Computed values

When NdCo2Cd (Pmma, no. 51) is calculated with PET-OMat-S (machine-learned potential), the ΔHf is -0.14 eV per atom.
We ran DFT-HSE06 on BaCaMg4Sb4 (Cmmm) (1 + 1 superlattice) and found that its atomic volume is 29.4 Å^3/atom.
When La2CuAuIn2Ga4 (Pmm2, no. 25) ((1+1) SL) is calculated with PET-MAD-S 1.6 (machine-learned potential), the atomic volume is 21.3 Å^3/atom.
When Ta2V2GeSi (P4mm, no. 99) is calculated with WC, the theoretical band-gap energy is 0.00 eV.